Calculated properties

cubic Sc$_4$As$_3$N (Pm$\bar{3}$m) by hybrid DFT (HSE06) (remark: doubtful: it includes the strain energy of another functional's geometry) => energy relative to the composition-weighted average of ScN and ScAs in their Fm$\bar{3}$m forms 382.6 meV atom⁻¹